{"formula": "monoclinic TaNb4C4", "sg": "#12", "case": "spin-orbit: if heavy", "xc": "derived from Eliashberg theory (on r²SCAN's linear response, with PBEsol's spin-orbit correction)", "J_d (clean limit) [MA/cm²]": 5.9}
{"formula": "tetragonal La5SbTe4", "sg": "#87", "case": "spin-orbit: if heavy", "xc": "derived from Eliashberg theory (on r²SCAN's linear response, with PBEsol's spin-orbit correction)", "J_d (clean limit) [MA/cm²]": 0.00}
{"formula": "LaPdSn3", "sg": "I4mm", "case": "spin-orbit: if heavy", "xc": "derived from Eliashberg theory (on r²SCAN's linear response, with PBEsol's spin-orbit correction)", "J_d (clean limit) [MA/cm²]": 0.00}
{"formula": "tetragonal Ta3Be2", "sg": "#127", "xc": "derived from Eliashberg theory (on r²SCAN's linear response, with PBEsol's spin-orbit correction)", "J_d (clean limit) [MA/cm²]": 25}
{"formula": "tetragonal Hf2Zr2O", "sg": "#123", "xc": "derived from Eliashberg theory (on r²SCAN's linear response, with PBEsol's spin-orbit correction)", "J_d (clean limit) [MA/cm²]": 3.2}
{"formula": "orthorhombic Hf2ZrN", "sg": "#20", "case": "spin-orbit: if heavy", "xc": "derived from Eliashberg theory (on r²SCAN's linear response, with PBEsol's spin-orbit correction)", "J_d (clean limit) [MA/cm²]": 0.00}
{"formula": "C49 HfSi2", "sg": "#63", "xc": "derived from Eliashberg theory (on r²SCAN's linear response, with PBEsol's spin-orbit correction)", "J_d (clean limit) [MA/cm²]": 0.00}